First-principles data

chlorine at a Σ = 7 (111) twist boundary in an fcc copper bicrystal (one solute atom per 1.16 nm²) was studied in RPBE (remark: the same calculation in r2SCAN missed its lab check), where its segregation energy at the most stable site, relative to a substitutional site in bulk Cu (negative = favorable segregation) equals -0.50 eV.